r2SCAN+U+rVV10 predicts that Rb2CuMnCl5 [Cmc21] has an abs(C_Q) for Mn of 21.8 MHz and a position of the highest-frequency peak in the manganese NQR spectrum of 5.91 MHz.
r2SCAN predicts that Al5AgS8 [F-43m] has a C11 of 117 GPa, a C12 of 78.6 GPa and a C44 of 55.5 GPa.